Relaxed structures from a DFT study of these cases:
- Mg in place of one Ti atom 1.0 Å below the Si-terminated C49-TiSi2(021) surface; axes a < c < b
- Mg in place of one Ti atom 1.3 Å below the Si-terminated C49-TiSi2(021) surface; axes a < c < b
- Mg in place of one Ti atom 4.2 Å below the Si-terminated C49-TiSi2(021) surface; axes a < c < b
- Mg in place of one Ti atom 4.5 Å below the Si-terminated C49-TiSi2(021) surface; axes a < c < b

They can include metastable forms, forms that only their symmetry keeps from distorting, and reference structures, such as a clean host or a free molecule. Many lattices were held, and may come from another functional. Learned potentials proposed many of the starting structures, and made any amorphous part.

A slab (1 Mg, 48 Si and 23 Ti atoms), relaxed in rev-vdW-DF2 with the first 24 atoms held:
72
Lattice="9.3262 0 0 -3.2944 8.7249 0 0 0 25.3" pbc="T T F"
Si 5.663 0.383 5.5
Si 7.674 3.291 5.5
Si 0.358 6.2 5.5
Si 3.088 2.163 5.871
Si 5.099 5.072 5.871
Si -2.217 7.98 5.871
Ti 8.273 0.728 6.526
Ti 0.958 3.636 6.526
Ti 2.968 6.545 6.526
Ti 5.544 2.615 6.798
Ti -1.771 5.523 6.798
Ti 0.239 8.431 6.798
Si 1.403 1.179 7.454
Si 3.414 4.087 7.454
Si 5.425 6.996 7.454
Si 6.144 0.051 7.824
Si 8.154 2.959 7.824
Si 0.839 5.868 7.824
Si 4.296 1.328 8.66
Si 6.307 4.237 8.66
Si -1.009 7.145 8.66
Si 9.037 0.2 9.031
Si 1.721 3.109 9.031
Si 3.732 6.017 9.031
Ti 6.913 1.671 9.695
Ti -0.404 4.578 9.703
Ti 1.606 7.484 9.695
Ti 2.175 0.646 10.01
Ti 4.185 3.553 10.01
Ti 6.193 6.464 10.006
Si 0.045 2.118 10.633
Si 2.056 5.026 10.633
Si 4.062 7.938 10.628
Si 4.786 0.99 10.995
Si 6.792 3.902 10.992
Si -0.524 6.809 10.992
Si 2.938 2.267 11.856
Si 4.965 5.167 11.864
Si -2.353 8.071 11.865
Si 7.672 1.151 12.21
Si 0.357 4.051 12.234
Si 2.36 6.958 12.211
Ti 5.559 2.6 12.857
Ti -1.772 5.523 12.852
Ti 0.258 8.423 12.857
Ti 0.797 1.577 13.148
Ti 2.827 4.514 13.148
Ti 4.832 7.405 13.112
Si 8.001 3.07 13.822
Si 0.68 5.972 13.822
Si 6.042 0.121 13.862
Si 3.47 1.9 14.165
Si 5.457 4.833 14.195
Si -1.867 7.728 14.195
Si 8.803 0.23 15.046
Si 1.63 3.171 14.998
Si 3.621 6.224 15.046
Si 6.28 2.09 15.443
Si 0.99 7.928 15.443
Si -1.045 5.021 15.498
Ti 2.153 0.666 15.944
Ti 4.158 3.566 15.944
Ti 6.121 6.514 16.02
Ti -0.503 2.511 16.278
Ti 1.494 5.4 16.278
Si 4.542 1.159 17.045
Si 6.685 3.909 17.016
Si -0.569 6.907 17.016
Si -0.045 0.127 17.339
Si 1.903 2.983 17.317
Si 3.885 5.812 17.339
Mg 3.368 8.416 17.382

A slab (1 Mg, 48 Si and 23 Ti atoms), relaxed in rev-vdW-DF2 with the first 24 atoms held:
72
Lattice="9.3262 0 0 -3.2944 8.7249 0 0 0 25.3" pbc="T T F"
Si 5.663 0.383 5.5
Si 7.674 3.291 5.5
Si 0.358 6.2 5.5
Si 3.088 2.163 5.871
Si 5.099 5.072 5.871
Si -2.217 7.98 5.871
Ti 8.273 0.728 6.526
Ti 0.958 3.636 6.526
Ti 2.968 6.545 6.526
Ti 5.544 2.615 6.798
Ti -1.771 5.523 6.798
Ti 0.239 8.431 6.798
Si 1.403 1.179 7.454
Si 3.414 4.087 7.454
Si 5.425 6.996 7.454
Si 6.144 0.051 7.824
Si 8.154 2.959 7.824
Si 0.839 5.868 7.824
Si 4.296 1.328 8.66
Si 6.307 4.237 8.66
Si -1.009 7.145 8.66
Si 9.037 0.2 9.031
Si 1.721 3.109 9.031
Si 3.732 6.017 9.031
Ti 6.912 1.665 9.696
Ti -0.405 4.578 9.699
Ti 1.61 7.487 9.696
Ti 2.174 0.645 10.004
Ti 4.186 3.555 10.004
Ti 6.195 6.463 10.018
Si 0.051 2.11 10.628
Si 2.065 5.024 10.628
Si 4.077 7.927 10.637
Si 4.782 0.992 10.989
Si 6.786 3.898 10.983
Si -0.523 6.816 10.983
Si 2.951 2.258 11.864
Si 4.984 5.146 11.915
Si -2.327 8.061 11.915
Si 7.675 1.144 12.22
Si 0.354 4.053 12.21
Si 2.368 6.957 12.22
Ti 5.538 2.619 12.843
Ti -1.772 5.523 12.826
Ti 0.233 8.436 12.843
Ti 0.803 1.593 13.133
Ti 2.815 4.503 13.133
Ti 4.839 7.4 13.158
Si 6.018 0.138 13.8
Si 7.999 3.067 13.774
Si 0.683 5.975 13.774
Si 3.491 1.885 14.2
Si 5.581 4.835 14.303
Si -1.824 7.612 14.303
Si 1.646 3.16 14.991
Si 8.993 0.239 15.059
Si 3.68 6.044 15.059
Si 6.287 2.079 15.412
Si 1.002 7.926 15.412
Si -1.12 5.073 15.451
Ti 2.157 0.699 16.021
Ti 4.129 3.551 16.021
Ti -0.547 2.591 16.187
Ti 1.404 5.413 16.187
Ti 3.514 8.317 16.299
Mg 6.094 6.534 16.853
Si 4.712 1.04 17.012
Si 6.679 3.819 17.045
Si -0.487 6.944 17.046
Si 1.796 3.056 17.333
Si 9.152 0.41 17.423
Si 3.576 5.836 17.423

A slab (1 Mg, 48 Si and 23 Ti atoms), relaxed in rev-vdW-DF2 with the first 24 atoms held:
72
Lattice="9.3262 0 0 -3.2944 8.7249 0 0 0 25.3" pbc="T T F"
Si 5.663 0.383 5.5
Si 7.674 3.291 5.5
Si 0.358 6.2 5.5
Si 3.088 2.163 5.871
Si 5.099 5.072 5.871
Si -2.217 7.98 5.871
Ti 8.273 0.728 6.526
Ti 0.958 3.636 6.526
Ti 2.968 6.545 6.526
Ti 5.544 2.615 6.798
Ti -1.771 5.523 6.798
Ti 0.239 8.431 6.798
Si 1.403 1.179 7.454
Si 3.414 4.087 7.454
Si 5.425 6.996 7.454
Si 6.144 0.051 7.824
Si 8.154 2.959 7.824
Si 0.839 5.868 7.824
Si 4.296 1.328 8.66
Si 6.307 4.237 8.66
Si -1.009 7.145 8.66
Si 9.037 0.2 9.031
Si 1.721 3.109 9.031
Si 3.732 6.017 9.031
Ti 6.919 1.659 9.702
Ti -0.412 4.583 9.696
Ti 1.619 7.482 9.702
Ti 2.187 0.652 10.002
Ti 4.184 3.541 10.002
Ti 6.188 6.468 10.02
Si 0.053 2.124 10.631
Si 2.053 5.017 10.631
Si 4.071 7.932 10.624
Si 4.773 0.999 10.984
Si 6.793 3.89 10.993
Si -0.513 6.812 10.993
Si 2.96 2.252 11.887
Si 4.951 5.121 11.866
Si -2.315 8.101 11.866
Si 7.668 1.18 12.225
Si 0.332 4.069 12.233
Si 2.332 6.951 12.225
Ti 5.551 2.595 12.865
Ti -1.785 5.532 12.856
Ti 0.26 8.432 12.865
Ti 0.805 1.606 13.145
Ti 2.803 4.496 13.145
Mg 4.884 7.37 13.211
Si 5.986 0.16 13.844
Si 7.99 3.077 13.839
Si 0.671 5.98 13.839
Si 3.496 1.882 14.242
Si 5.479 4.771 14.235
Si -1.801 7.731 14.234
Si 1.633 3.17 15.031
Si 8.972 0.317 15.062
Si 3.6 6.036 15.062
Si 6.291 2.111 15.518
Si -1.057 5.03 15.478
Si 0.975 7.911 15.518
Ti 6.117 6.517 16.014
Ti 2.133 0.697 16.058
Ti 4.123 3.575 16.058
Ti -0.537 2.56 16.311
Ti 1.437 5.415 16.311
Ti 3.501 8.326 16.295
Si 4.713 1.04 17.065
Si 6.672 3.995 17.051
Si -0.653 6.889 17.051
Si 9.176 0.157 17.373
Si 1.834 3.031 17.361
Si 3.822 5.902 17.373

A slab (1 Mg, 48 Si and 23 Ti atoms), relaxed in rev-vdW-DF2 with the first 24 atoms held:
72
Lattice="9.3262 0 0 -3.2944 8.7249 0 0 0 25.3" pbc="T T F"
Si 5.663 0.383 5.5
Si 7.674 3.291 5.5
Si 0.358 6.2 5.5
Si 3.088 2.163 5.871
Si 5.099 5.072 5.871
Si -2.217 7.98 5.871
Ti 8.273 0.728 6.526
Ti 0.958 3.636 6.526
Ti 2.968 6.545 6.526
Ti 5.544 2.615 6.798
Ti -1.771 5.523 6.798
Ti 0.239 8.431 6.798
Si 1.403 1.179 7.454
Si 3.414 4.087 7.454
Si 5.425 6.996 7.454
Si 6.144 0.051 7.824
Si 8.154 2.959 7.824
Si 0.839 5.868 7.824
Si 4.296 1.328 8.66
Si 6.307 4.237 8.66
Si -1.009 7.145 8.66
Si 9.037 0.2 9.031
Si 1.721 3.109 9.031
Si 3.732 6.017 9.031
Ti 6.92 1.681 9.688
Ti -0.413 4.566 9.688
Ti 1.6 7.49 9.708
Ti 2.179 0.643 10.021
Ti 4.183 3.566 9.999
Ti 6.184 6.46 9.999
Si 0.053 2.113 10.639
Si 2.049 5.029 10.63
Si 4.062 7.939 10.63
Si 4.797 1.023 10.974
Si 6.779 3.91 10.986
Si -0.547 6.784 10.974
Si 2.969 2.282 11.881
Si 4.952 5.173 11.874
Si -2.37 8.05 11.881
Si 7.666 1.147 12.228
Si 0.351 4.056 12.228
Si 2.346 6.975 12.238
Ti 5.55 2.623 12.861
Ti -1.778 5.515 12.861
Mg 0.19 8.465 12.895
Ti 0.811 1.589 13.146
Ti 2.813 4.52 13.14
Ti 4.808 7.405 13.14
Si 6.019 0.178 13.849
Si 8.01 3.059 13.832
Si 0.676 5.939 13.849
Si 3.489 1.966 14.249
Si 5.477 4.81 14.232
Si -1.891 7.675 14.249
Si 8.902 0.276 15.003
Si 1.603 3.208 15.003
Si 3.617 6.096 15.019
Si 6.264 2.133 15.512
Si -1.067 5.02 15.512
Si 0.944 7.944 15.618
Ti 2.104 0.695 15.987
Ti 4.115 3.634 16.06
Ti 6.096 6.5 16.06
Ti -0.539 2.522 16.296
Ti 1.442 5.455 16.303
Ti 3.448 8.357 16.303
Si 4.665 1.13 17.083
Si 6.689 3.973 17.073
Si -0.693 6.87 17.084
Si 9.135 0.128 17.324
Si 1.823 3.042 17.324
Si 3.806 5.966 17.343
